Simulation summary

Task: estimate the DFT (r2SCAN) result for Cl on O's site in amorphous In-Ga oxide (In:Ga = 1:5) (at an O site originally bonded to Ga at 1.83 Å, Ga at 1.95 Å, Ga at 1.95 Å) (remark: a learned potential made the glass; not checked against measurements; one site in one model).
Answer: ΔE_rxn of O vacancy filling (½Cl2 reference, charge 0 → +1, E_F = E_C, negative when favored) -2.63 eV and ΔE_rxn of O vacancy filling (½Cl2 reference, charge +2 → +1, E_F = E_C, negative when favored) -2.19 eV

Q: What does LAK on r2SCAN geometries give for an O atom (bonded to 1 In, 1 Ga and 1 Zn at 1.83 to 2.06 Å) in amorphous oxide with a metal composition of In:Ga:Zn = 3:1:1 (no defects, quench #3) (remark: such values missed their lab check; a learned potential made the glass)?
A: The C_Q (e²qQ/h) of ¹⁷O is 5.33 MHz.

Q: What does transition-state theory on HSE06//r2SCAN+rVV10 give for a single Ag adatom on clean α-Al2O3(0001) (remark: the same calculation in r2SCAN+rVV10 missed its lab check on barriers; the prefactor is assumed, and may be tenfold off; only a scale, as the barrier is under 3 kT)?
A: The hopping rate per path in the easiest direction at 400 °C is 7.4e+11 s⁻¹.

Q: What does HSE06 on r2SCAN+rVV10 geometries give for polar orthorhombic (Pca21) HfO2 with Ta on 3.12% of the cation sites and N on 1.56% of the anion sites (stress-free, one quasi-random Hf31TaO63N cell) (remark: not checked against measurements)?
A: The calculated energy gap (counting any defect levels) is 5.11 eV.

Task: estimate the HSE06 (relaxed in HSE06) result for interstitial O in amorphous Ga-Zn oxide (Ga:Zn = 1:1) (at a site where it rests at charge 0 as a peroxide ion, with O bonded to Ga at 1.88 Å, Zn at 1.99 Å, and O bonded to Zn at 1.98 Å, Zn at 1.98 Å) (remark: a learned potential made the glass; not checked against measurements, and a related check on crystals missed; the RPA puts such levels lower in energy; one site in one model).
Answer: E_c − ε(0/-2) 1.00 eV

Q: What does RPBE + Boltzmann transport with electron-phonon scattering give for α-zirconium in P6_3/mmc?
A: The phonon-limited electrical resistivity along a at 295 K is 45.9 μΩ-cm, the c-axis phonon-limited resistivity at 295 K is 39.1 μΩ-cm, the electron-phonon resistivity ρ_e-ph at 295 K (inverse of the orientationally averaged conductivity) is 43.4 μΩ-cm and the EMFP at 295 K (ρλ product / phonon-limited resistivity) is 3.28 nm.

Q: What does r2SCAN ΔSCF on r2SCAN+rVV10 geometries give for a surface Ga atom (bonded to 3 N, and to C of the adsorbate; 0.2 Å above the adsorbate-free surface's top heavy atom) beside reacted SiMe3(NMe2) (split into C4H12NSi (on Ga and N) and CH3 (on Ga)) on clean GaN(10-10) (adsorbate coverage of 1.01 per nm²) (remark: its lab check passed, but had no case like this; other products may be lower)?
A: The ΔE_B(Ga 2p3/2) relative to the substrate line is 0.38 eV, the initial-state contribution to the substrate-referenced gallium 2p3/2 binding-energy shift is 0.25 eV and the Ga 2p3/2 final-state shift vs. the substrate line is 0.13 eV.

Task: estimate the hybrid DFT (HSE06) result for a vacant zirconium site in monoclinic zirconia in P2_1/c (spin-polarized, total moment 0 μB at charge state 0 and 1 μB at charge state -1) (remark: a lower electronic state was found; such values missed their lab check).
Answer: energy released on relaxing charge state 0 from the equilibrium geometry of charge state -1 to its own 2.35 eV

Q: What does scalar-relativistic PBE0 give for a two-atom system of uncharged Be and Ca in free space (lowest state identified, atoms colliding head-on, vs. initial relative kinetic energy) (remark: not checked against measurements)?
A: The closest-approach distance at 1000 eV is 0.2794 angstrom and the closest-approach distance at 3000 eV is 0.1558 angstrom.

Q: What does r2SCAN+rVV10 give for a free-standing (111) film of 5 cation layers cut from polar orthorhombic (Pca21) HfO2 (polar axis c, at -3% biaxial strain, with 1 × (OH⁻ added on the positive face and H⁺ added on the negative face) per 42 Å² cell) (remark: not checked against measurements)?
A: The average M–O_2c bond length on the negative polar face is 1.98 angstrom, the mean Bader charge on O atoms coordinated to 2 cations on the negatively poled surface is -1.27 e, the average M–O_3c bond length on the negative polar face is 2.11 angstrom, the mean Bader charge on O atoms coordinated to 3 cations on the negatively poled surface is -1.32 e, the average M–O_4c bond length on the negative polar face is 2.15 angstrom and the mean Bader charge on O atoms coordinated to 4 cations on the negatively poled surface is -1.32 e.

Q: What does harmonic transition-state theory on r2SCAN+rVV10//rev-vdW-DF2 give for formation of cyclo[CH2CH2CH2CHCHCH]* and H* from cyclo[CH2CH2CH2CH2CHCH]* on the Ir(111) facet (remark: the same calculation in rev-vdW-DF2 missed its lab check on barriers)?
A: The log10 of the forward rate constant in s⁻¹ at 200 °C is 10.8, the log10 of the forward rate constant in s⁻¹ at 300 °C is 11.3, the log10 of the forward rate constant in s⁻¹ at 400 °C is 11.6, the log10 k_b (s⁻¹ per site, unit coverages) at 300 °C is 4.1 and the log10 of the reactive sticking coefficient at 300 °C is 0.0.

Task: estimate the r2SCAN+rVV10//rev-vdW-DF2 result for CH2C* dissociation into CH2* and C* on the Si-terminated TaSi2(10-12) surface (remark: not checked against measurements; the surface itself rearranges).
Answer: ΔE_r (each adsorbed species calculated separately) 0.61 eV

Q: What does rev-vdW-DF2 give for a 3-atom Ru cluster on Si(100)-(2×1), with one OH and one H on each dimer, and every OH on the same side of the row (lowest form found, including any reaction with the surface) (remark: the same calculation in r2SCAN+rVV10 missed its lab check; an atom lies within the surface; it reacts with the surface, and a lower structure may well be missing)?
A: The energy gain per atom on clustering of isolated adatoms (positive if clustering is favourable) is 0.45 eV, the E_form per atom (vs. bulk metal) is 1.27 eV and the E_b/n relative to isolated gas-phase atoms (positive = bound) is 5.89 eV.

Task: estimate the HSE06 on r2SCAN geometries result for an O atom (neighbours Ga at 1.87 Å (which has 3 O), Ga at 1.87 Å (4 O), Ga at 1.96 Å (4 O); 3.08 Å from the defect) at an O vacancy (charge +1; the missing O was bonded to 2 In and 2 Ga; nearest metals Ga at 1.8 Å, Ga at 2.1 Å, In at 2.2 Å, In at 2.5 Å and Zn at 3.3 Å) in amorphous In-Ga-Zn oxide (In:Ga:Zn = 2:3:1) (remark: not checked against measurements; a learned potential made the glass; this form is never the stable one in HSE06).
Answer: ¹⁷O Fermi contact term -57.8 MHz, smallest-magnitude principal value of the ¹⁷O hyperfine tensor -50.2 MHz, oxygen-17 principal hyperfine parameter A of intermediate magnitude -50.8 MHz and ¹⁷O HFC tensor principal value of greatest magnitude -72.3 MHz

Q: What does DD-r2SCAN give for tantalum at an interstitial site in 4H-silicon carbide in P6_3mc (spin-polarized, total moment 1 μB at charge state +2 and 0 μB at charge state +1)?
A: The ε(+2/+1) − E_v is 1.80 eV and the E_c − ε(+2/+1) is 1.70 eV.

Task: estimate the r2SCAN on r2SCAN+rVV10 geometries result for intact adsorbed butanal on NH2/NH-terminated a-Si3N4 (4.3 NH2 nm⁻², 4.3 NH nm⁻²) (adsorbate coverage of 0.86 per nm²) (remark: one small patch, and a learned potential made the glass; the surface is metastable, as it has a lower form; at best metastable, as a reacted form is lower).
Answer: E_vac(with adsorbate) − E_vac(without adsorbate) -0.08 eV

Task: estimate the LAK on r2SCAN geometries result for an O atom (bonded to 2 Ga and 1 Zn at 1.80 to 1.97 Å) in amorphous InGaZnO4 (cooled at 270 K/ps) (defect-free, quenched sample 3) (remark: such values missed their lab check; a learned potential made the glass).
Answer: C_Q (e²qQ/h) of ¹⁷O 4.83 MHz

Task: estimate the LAK on r2SCAN geometries result for an O atom (bonded to 2 In and 1 Ga; 3.82 Å from the defect) at interstitial H (charge -1; as a hydroxyl; nearest metals Ga at 2.4 Å, In at 2.6 Å, In at 2.6 Å, Ga at 2.8 Å and In at 2.9 Å) in amorphous InGaO_x (In/Ga = 2/1) (remark: such values missed their lab check; a learned potential made the glass; metals trap two of the electrons, and in HSE06 such forms are almost never as stable as charge +1).
Answer: C_Q (e²qQ/h) of ¹⁷O 4.10 MHz

Q: What does r2SCAN+rVV10 give for Zn+Mo co-substituted rocksalt AlN (cation-site fractions: 12.5% Zn, 4.17% Mo) (no applied stress, one SQS realization with cell contents Al40Zn6Mo2N48)?
A: The effective coordination number of Al is 5.9, the average bond distance of Al to its bonded neighbors is 2.027 angstrom, the effective coordination number of Zn is 5.8, the average bond distance of Zn to its bonded neighbors is 2.126 angstrom, the effective coordination number of Mo is 5.3 and the average bond distance of Mo to its bonded neighbors is 1.987 angstrom.

Task: estimate the r2SCAN+rVV10 on rescaled r2SCAN geometries result for one F atom captured by the Al monovacancy in cubic ruthenium aluminide in Pm-3m (remark: not checked against measurements; the lone vacancy reconstructs, with one Ru atom moved from its own site to a site of Al).
Answer: log₁₀(N_vac/N_host) for a trapped F fraction of 0.5 at T = 100 °C -43.3, log₁₀(N_vac/N_host) for a trapped F fraction of 0.5 at T = 400 °C -24.2 and log₁₀(N_vac/N_host) for a trapped F fraction of 0.5 at T = 800 °C -15.3

Q: What does binary-encounter-Bethe (BEB) theory on Hartree-Fock orbitals with an ωB97M-V threshold give for gaseous ZnHPh (name: hydrido(phenyl)zinc) (remark: not checked against measurements)?
A: The σ_ion (total, electron impact, 70 eV) is 15.7 Å², the σ_ion (total, electron impact, 100 eV) is 15.3 Å², the σ_ion (total, electron impact, 200 eV) is 12.4 Å², the σ_ion (total, electron impact, 500 eV) is 7.54 Å² and the σ_ion (total, electron impact, 1000 eV) is 4.69 Å².

Q: What does rev-vdW-DF2 give for S in place of one Cu atom 4.1 Å below the Cu(111) surface?
A: The height of the sulfur atom over the uppermost atoms of the pristine surface is -4.21 angstrom, the off-site relaxation distance of sulfur is 0.06 angstrom, the S–Cu nearest-neighbour distance is 2.53 angstrom, the Bader charge on S is -0.63 e and the largest shift in a host atom's position is 0.03 angstrom.

Q: What does HSE06 on r2SCAN geometries give for an O atom (bonded to 1 Ga and 2 Zn; 3.67 Å from the defect) at an O vacancy (charge 0; the missing O was bonded to 2 In and 2 Zn; nearest metals Zn at 1.7 Å, Zn at 1.8 Å, In at 2.4 Å, In at 2.7 Å and Zn at 2.7 Å) in amorphous oxide with a metal composition of In:Ga:Zn = 5:1:3 (remark: such values missed their lab check; a learned potential made the glass)?
A: The C_Q (e²qQ/h) of ¹⁷O is 4.52 MHz.

Q: What does transition-state theory on r2SCAN+rVV10 give for the reaction Hf(NMe2)4 → C8H23HfN4* + H* (by C-H scission; Hf(NMe2)4 = tetrakis(dimethylamido)hafnium) at a full inhibitor layer of butanethiol (bound by BuSH → C4H9S* + H*; 5.1 per nm²) on bare C54-TiSi2(001) (1.57 nm² cell, gas at 10 Pa) (remark: not checked against measurements; a higher saddle may lie on the way; an unconfirmed saddle; the slab has a lower form; with estimated vibrations)?
A: The Arrhenius parameter E_a for the rate constant from the adsorbed state at 250 °C is 3.27 eV, the log10 of the pre-exponential factor for the reaction from the adsorbed state in s⁻¹ at 250 °C is 8.1, the log10 of the surface reaction rate constant relative to the adsorbed state, k in s⁻¹, T = 250 °C is -23.4 and the base-10 logarithm of the reactive sticking coefficient, 250 °C is -38.0.